Calculated properties

| formula | symmetry | case | method | remark | result |
|---|---|---|---|---|---|
| zinc-blende GaAs | - | interstitial N (N_i), in its lowest form at each charge | r²SCAN | - | algebraically smallest eigenvalue of Pij, the elastic dipole tensor, in the -1 charge state with EF at the valence-band edge (positive if the crystal expands) -0.4 eV; middle principal elastic dipole moment at charge -1, Fermi level at VBM (sign convention: positive expands the crystal) 4.1 eV; largest principal value of the elastic dipole tensor in charge state -1 with the Fermi level at the VBM (positive for lattice expansion) 11.2 eV |
| 4H-SiC | - | vacancy-S pair (V_Si–S_C), in its lowest form at each charge | HSE | the spin is unsure; not checked against measurements | algebraically smallest eigenvalue of Pij, the elastic dipole tensor, in the 0 charge state (positive if the crystal expands) 9.3 eV; intermediate principal elastic dipole component, charge 0 (sign convention: positive = expansive) 11.7 eV; maximum eigenvalue of the elastic dipole tensor Pij for q = 0 (positive = expansive) 11.7 eV |
| alpha-Ge | - | Sb-As pair (Sb_Ge–As_Ge), in its lowest form at each charge | r²SCAN | the pair may not be bound | algebraically smallest eigenvalue of Pij, the elastic dipole tensor, in the +2 charge state with EF at the valence-band edge (positive if the crystal expands) 7.6 eV; middle principal elastic dipole moment at charge +2, Fermi level at VBM (sign convention: positive expands the crystal) 7.9 eV; largest principal value of the elastic dipole tensor in charge state +2 with the Fermi level at the VBM (positive for lattice expansion) 7.9 eV |
| cubic Sc2O3 | - | interstitial Sn (Sn_i), in the lowest form on its migration path | HSE | a rival form or path lies close; not checked against measurements | algebraically smallest eigenvalue of Pij, the elastic dipole tensor, in the +4 charge state with EF at the valence-band edge (positive if the crystal expands) 15.3 eV; middle principal elastic dipole moment at charge +4, Fermi level at VBM (sign convention: positive expands the crystal) 17.0 eV; largest principal value of the elastic dipole tensor in charge state +4 with the Fermi level at the VBM (positive for lattice expansion) 21.3 eV |
| monoclinic HfO2 | - | W-Ba pair (W_Hf–Ba_Hf), in its lowest form at each charge | r²SCAN | the supercell may bias an open shell's anisotropy; not checked against measurements | algebraically smallest eigenvalue of Pij, the elastic dipole tensor, in the -1 charge state with EF at the valence-band edge (positive if the crystal expands) 16.5 eV; middle principal elastic dipole moment at charge -1, Fermi level at VBM (sign convention: positive expands the crystal) 23.0 eV; largest principal value of the elastic dipole tensor in charge state -1 with the Fermi level at the VBM (positive for lattice expansion) 40.8 eV |
| diamond cubic Si | Fd-3m | Te on Si's site next to a vacancy of Si, in its lowest form at each charge | r²SCAN | the spin is unsure | algebraically smallest eigenvalue of Pij, the elastic dipole tensor, in the 0 charge state (positive if the crystal expands) -3.6 eV; intermediate principal elastic dipole component, charge 0 (sign convention: positive = expansive) -3.6 eV; maximum eigenvalue of the elastic dipole tensor Pij for q = 0 (positive = expansive) 1.8 eV |
| cuprite Cu2O | - | Zn-Zn pair (Zn_Cu–Zn_Cu), in its lowest form at each charge | DD-r2SCAN | not checked against measurements | algebraically smallest eigenvalue of Pij, the elastic dipole tensor, in the 0 charge state (positive if the crystal expands) 1.8 eV; intermediate principal elastic dipole component, charge 0 (sign convention: positive = expansive) 2.1 eV; maximum eigenvalue of the elastic dipole tensor Pij for q = 0 (positive = expansive) 5.1 eV |
| MgO | Fm-3m | Ga on Mg's site next to Na on Mg's site, in its lowest form at each charge | HSE | the pair may not be bound; not checked against measurements | algebraically smallest eigenvalue of Pij, the elastic dipole tensor, in the -2 charge state with EF at the valence-band edge (positive if the crystal expands) 20.9 eV; middle principal elastic dipole moment at charge -2, Fermi level at VBM (sign convention: positive expands the crystal) 22.6 eV; largest principal value of the elastic dipole tensor in charge state -2 with the Fermi level at the VBM (positive for lattice expansion) 24.3 eV |
| ZnTe (zinc telluride) | F-43m, no. 216 | P-Al pair (P_Te–Al_Zn), in its lowest form at each charge | HSE | not checked against measurements | algebraically smallest eigenvalue of Pij, the elastic dipole tensor, in the 0 charge state (positive if the crystal expands) -6.1 eV; intermediate principal elastic dipole component, charge 0 (sign convention: positive = expansive) -5.5 eV; maximum eigenvalue of the elastic dipole tensor Pij for q = 0 (positive = expansive) -5.5 eV |
| alpha-Al2O3 | R-3c, no. 167 | Y-Mg pair (Y_Al–Mg_Al), in its lowest form at each charge | r²SCAN | the supercell may bias an open shell's anisotropy; not checked against measurements | algebraically smallest eigenvalue of Pij, the elastic dipole tensor, in the 0 charge state (positive if the crystal expands) 20.1 eV; intermediate principal elastic dipole component, charge 0 (sign convention: positive = expansive) 28.3 eV; maximum eigenvalue of the elastic dipole tensor Pij for q = 0 (positive = expansive) 33.2 eV |
| alpha-quartz SiO2 | P3_221, no. 154 | S-N pair (S_O–N_O), in its lowest form at each charge | DD-r2SCAN | not checked against measurements | algebraically smallest eigenvalue of Pij, the elastic dipole tensor, in the -1 charge state with EF at the valence-band edge (positive if the crystal expands) 2.2 eV; middle principal elastic dipole moment at charge -1, Fermi level at VBM (sign convention: positive expands the crystal) 4.4 eV; largest principal value of the elastic dipole tensor in charge state -1 with the Fermi level at the VBM (positive for lattice expansion) 10.3 eV |
| wurtzite ZnO | P63mc | Br on O's site, in its lowest form at each charge | HSE | not checked against measurements | algebraically smallest eigenvalue of Pij, the elastic dipole tensor, in the +1 charge state with EF at the valence-band edge (positive if the crystal expands) 15.5 eV; middle principal elastic dipole moment at charge +1, Fermi level at VBM (sign convention: positive expands the crystal) 16.5 eV; largest principal value of the elastic dipole tensor in charge state +1 with the Fermi level at the VBM (positive for lattice expansion) 16.5 eV |